Simulation summary

* the reaction CH3CHCHCCH* → CH3CCHCCH* + H* on Mo(321): harmonic transition-state theory on optB88-vdW//rev-vdW-DF2 (remark: the same calculation in rev-vdW-DF2 missed its lab check on barriers) log10 of the forward rate constant in s⁻¹ (200 °C) 9.8, log10 of the forward rate constant in s⁻¹ (300 °C) 10.4, log10 of the forward rate constant in s⁻¹ (400 °C) 10.9, log10 of the backward rate constant in s⁻¹ (300 °C, per site at unit coverages) 3.0, log10 of the reaction probability per collision from the gas (300 °C) 0.0
* the reaction CCHCCCH(C)O* → CCHCC* + CCHO* on Ru(10-15): harmonic transition-state theory on optB88-vdW//rev-vdW-DF2 (remark: the same calculation in rev-vdW-DF2 missed its lab check on barriers) log10 of the forward rate constant in s⁻¹ (200 °C) 8.4, log10 of the forward rate constant in s⁻¹ (300 °C) 9.3, log10 of the forward rate constant in s⁻¹ (400 °C) 10.0, log10 of the backward rate constant in s⁻¹ (300 °C, per site at unit coverages) -1.7
* the reaction CH3CHC* → CH2CHC* + H* on Ir(211): harmonic transition-state theory on r2SCAN+rVV10//rev-vdW-DF2 (remark: the same calculation in rev-vdW-DF2 missed its lab check on barriers) log10 of the forward rate constant in s⁻¹ (200 °C) 9.6, log10 of the forward rate constant in s⁻¹ (300 °C) 10.1, log10 of the forward rate constant in s⁻¹ (400 °C) 10.4, log10 of the backward rate constant in s⁻¹ (300 °C, per site at unit coverages) 3.4
* reaction Rh(C2H4)2(Cp)* + O* → Rh(cyclo[CCHCHCHCH])(C2H4)2* + OH* on Rh(111) precovered with 10.2 O per nm², supercell area of 1.57 nm²: harmonic transition-state theory on rev-vdW-DF2 (remark: this method missed its lab check on clean surfaces' barriers; includes a transfer of charge that depends on the cell, and is probably overstated; may be too fast, as any rise to the separated fragments isn't counted) log10 of the forward rate constant in s⁻¹ (200 °C, per site at unit coverages) 2.3, log10 of the forward rate constant in s⁻¹ (300 °C, per site at unit coverages) 4.1, log10 of the forward rate constant in s⁻¹ (400 °C, per site at unit coverages) 5.4